crystal	space group	case	method	remark	result
magnesium cadmium zinc sulfide Mg3Cd3Zn2S8	C2/m, No. 12	at p = 6 GPa	vdW-DF-cx	doubtful	mean electron mass 0.27 electron masses
NaLiTaNbO6	R3, No. 146	-	PBE0@PBE	-	theoretical band gap 5.81 eV